Computed values

Compound & Case & Theory & Remark & Result \\
\hline
SiO2 on the polar faces of GaN & Ga atom (bonded to 2 O at 1.78 to 2.04 Å and 2 N at 1.91 to 1.92 Å; 2.0 Å from the defect's centre; 0.7 Å into the GaN from the interface at the Ga face (0001) of GaN) at an N vacancy (charge 0; spin moment 1 μB; 1.3 Å into the GaN from the interface at the Ga face (0001) of GaN) in a stack & HSE06 ΔSCF & atoms' shifts narrowly missed their lab check; one small model of the interface; the mean of any spin-split line; atoms move off their sites & ΔE$_{B}$(Ga 2p) with respect to the mean E$_{B}$ inside the GaN without the defect 0.20 eV \\
amorphous oxide of Ga and Zn in the atomic ratio 5:1 & Ga atom (neighbours O at 1.83, 1.85 and 1.87 Å; H at 1.55 Å; nearest metal Ga at 3.08 Å; 1.55 Å from the defect) at an O vacancy holding one H (charge -1; as H on metal; the missing O was bonded to 3 Ga and 1 Zn; nearest metals Ga at 1.6 Å, Ga at 1.7 Å, Ga at 2.3 Å, Zn at 2.6 Å and Ga at 3.4 Å) & HSE06 ΔSCF on r2SCAN geometries & not checked against measurements; a learned potential made the glass; metals trap two of the electrons; without the cell's charged background, about 0.2 eV higher per unit of positive charge & E$_{B}$(Ga 2p) − ⟨E$_{B}$(Ga 2p, defect-free film)⟩ -0.35 eV \\
a-Ga$_{2}$O$_{3}$ & Ga atom (neighbours O at 1.87, 1.92, 1.94 and 2.09 Å; H at 1.78 Å; nearest metal Ga at 2.91 Å; 1.78 Å from the defect) at an O vacancy holding one H (charge +1; as H on metal; the missing O was bonded to 3 Ga; nearest metals Ga at 1.8 Å, Ga at 2.2 Å, Ga at 2.3 Å, Ga at 3.1 Å and Ga at 3.6 Å) & HSE06 ΔSCF on r2SCAN geometries & not checked against measurements; a learned potential made the glass; without the cell's charged background, about 0.2 eV higher per unit of positive charge & E$_{B}$(Ga 2p) − ⟨E$_{B}$(Ga 2p, defect-free film)⟩ 0.38 eV \\
gallium monophosphide & defect pair of a N-on-P substitution and a Si-on-Ga substitution, charge -1, atom: Ga with 1 N at 1.95 Å and 3 P at 2.35 to 2.42 Å, 2.0 Å from the defect & PBEsol ΔSCF on r2SCAN geometries & such values missed their lab check, which had only other elements; one k-point can split like atoms by about 0.3 eV & Ga 2p core-level binding energy shift from the defect-free crystal -0.21 eV \\
amorphous oxide of Ga and Zn in the atomic ratio 2:1 & Ga atom (neighbours O at 1.83, 1.86, 1.87 and 1.87 Å; nearest metal Ga at 2.91 Å), undefected host, quenched structure no. 3 & HSE06 ΔSCF on r2SCAN geometries & not checked against measurements; a learned potential made the glass & E$_{B}$(Ga 2p) − ⟨E$_{B}$(Ga 2p, defect-free film)⟩ 0.15 eV \\
amorphous oxide with a metal composition of In:Ga:Zn = 2:3:1 & Ga atom (neighbours O at 1.86, 1.91, 1.94 and 2.26 Å; H at 1.68 Å; nearest metal Zn at 3.02 Å; 1.68 Å from the defect) at an O vacancy with one H 5.5 Å away (charge +1; as H on metal; the missing O was bonded to 1 In and 2 Ga; the metals nearest to the vacant site are Ga at 1.8 Å, Ga at 2.1 Å, In at 2.3 Å, Ga at 2.8 Å and Ga at 3.3 Å) & r2SCAN ΔSCF & not checked against measurements; a learned potential made the glass; without the cell's charged background, about 0.2 eV higher per unit of positive charge & E$_{B}$(Ga 2p) − ⟨E$_{B}$(Ga 2p, defect-free film)⟩ 0.40 eV \\
amorphous In-Ga oxide (In:Ga = 1:5) & Ga atom (with a share of the trapped electrons; neighbours O at 1.88, 1.92 and 1.97 Å; nearest metal In at 2.64 Å; 1.49 Å from the defect) at an O vacancy (charge 0; the missing O was bonded to 1 In and 2 Ga; nearest metals In at 1.4 Å, Ga at 1.5 Å, Ga at 2.5 Å, In at 3.4 Å and Ga at 3.6 Å) & r2SCAN ΔSCF & not checked against measurements; a learned potential made the glass & E$_{B}$(Ga 2p) − ⟨E$_{B}$(Ga 2p, defect-free film)⟩ 0.03 eV \\
gallium mononitride & Sc-on-Ga substitution, charge 0, atom: Ga with 4 N at 1.94 to 1.97 Å, 5.1 Å from the defect & PBEsol ΔSCF on r2SCAN geometries & such values missed their lab check, which had only other elements & Ga 2p core-level binding energy shift from the defect-free crystal 0.05 eV \\